## Si, complex of an interstitial Cr atom and a substitutional C atom, charge 0, spin 2, about Cs symmetry, nucleus: Cr with 1 C at 2.08 Å and 8 Si at 2.39 to 2.95 Å, part of the defect and with the most spin
DD-PBE0 on HSE06 geometries results
remark: transition-metal guests' couplings missed their lab check; the orbital term is left out, and may be large
isotropic ⁵³Cr hyperfine coupling a: 8.82 MHz
axial ⁵³Cr hyperfine coupling b (A∥ = a + 2b): -2.89 MHz